Computed values

Crystal  Symmetry  Theory  Remark  Result  observed
SrLaCuFeO5  P2/m  r2SCAN+U  -  maximum on-site magnetic moment 3.75 μ_B; μ_0M_s 0.00 T; energy of the lowest non-ferromagnetic order relative to the ferromagnetic state -116 meV per magnetic atom  -
Ba3MgMn2O6  C2  a study of an altermagnet's splitting in HSE06 (with r2SCAN's k-mesh correction)  from a coarse k-mesh  HSE06 mean altermagnetic band splitting 0.036 eV  -
Cs2 F6 Ni1 Pb1  Fm-3m  r2SCAN+U  -  maximum on-site magnetic moment 1.75 μ_B; μ_0M_s 0.00 T; energy of the lowest non-ferromagnetic order relative to the ferromagnetic state -3 meV per magnetic atom  -
paraelectric SbSI  -  optB86b-vdW  -  density ρ 5.22 g/cc; energy above the convex hull of competing phases -34 meV atom⁻¹  density 5.33 g/cm³ (308 K, X-ray)
I2 O5  P21  r2SCAN+D4  -  computed minimum direct energy gap 3.36 eV  -
Hg1 Li2 O2  Fddd  HSE06  -  computed VBM–CBM gap 3.68 eV  -
Ti2NbAs  P42/mmc  a learned potential, which relaxed it where DFT didn't  -  MLFF-relaxed volume 16.00 Å³ per atom; ΔEf (MLIP-only relaxation) -0.452 eV per atom; distance to the convex hull for the structure optimised solely with a machine-learnt potential 214 meV atom⁻¹  -
Cs4 Fe1 I2 S2  Immm  r2SCAN+rVV10  -  E_f -1.39 eV per atom  -
As1 Cs1 Hg1 Rh1  P4/nmm  r2SCAN  -  E_f -0.52 eV per atom  -
As4 Co4 Cs1 Na1  I4mm  r2SCAN  -  net spin moment 0.00 Bohr magnetons per atom  -
Co5 Mo7 N12  P-31m  r2SCAN  the magnetic order is undecided  maximum on-site magnetic moment 2.29 μ_B; μ_0M_s 0.15 T; magnitude of the spin polarisation of the Fermi-level density of states 58 %; energy of the lowest non-ferromagnetic order relative to the ferromagnetic state -18.6 meV per magnetic atom  -
Nb3 O6 Zr1  R-3  r2SCAN  -  computed minimum direct energy gap 1.47 eV  -
orthorhombic perovskite YScO3  -  r2SCAN, harmonic  -  lowest optical phonon frequency ω_opt(Γ) in r2SCAN (< 0 if imaginary) 96 1/cm; largest vibrational wavenumber at the Brillouin-zone centre (r2SCAN, LO shift omitted) 666 1/cm; softest cell-doubling zone-boundary phonon in r2SCAN (imaginary frequencies given as negative) 44 1/cm; largest imaginary phonon frequency (r2SCAN, given as negative, 0 if none) 0 1/cm; ω_max (r2SCAN) 705 1/cm; average phonon frequency ⟨ω⟩ calculated with r2SCAN 340 1/cm  -
Bi1 Cr1 F8  C2/c  r2SCAN+U  the magnetic order is undecided  maximum on-site magnetic moment 2.42 μ_B; μ_0M_s 0.20 T; energy of the lowest non-ferromagnetic order relative to the ferromagnetic state 0.0 meV per magnetic atom  -
Ba2Ag(PO4)2  C2/m  HSE06  -  computed VBM–CBM gap 2.25 eV  -
Bi1 Mg1 O6 Ta1  P-421m  an optimally tuned hybrid (PBE-based, with a spin-orbit correction)  -  computed Eg,dir − Eg,fund (OT hybrid functional) 0.00 eV  -
Cr3 Cs1 K1 S4  P1  r2SCAN+rVV10  -  mean atomic volume 25.0 Å³ per atom  -
B2 Hf1 Os1  Pnma  r2SCAN  -  E_f -0.72 eV per atom  -
Ce1 Lu1 O6 Pa1  P-3m1  r2SCAN+U  -  mean atomic volume 13.3 Å³ per atom  -
AlGe2I7  P31m  r2SCAN+D4  -  E_f -0.44 eV per atom  -
Cs5I4Cl  R-3m  PBE  -  mean atomic volume 56.9 Å³ per atom  -
Ta3WC2As2  P3m1  r2SCAN  -  shear modulus 109 GPa; E 282 GPa  -
Fe1 K1 O5 W1  P321  r2SCAN+U  -  mean atomic volume 14.3 Å³ per atom  -
Sr2MnUO6  P21/c  r2SCAN+U  -  E_f -3.11 eV per atom  -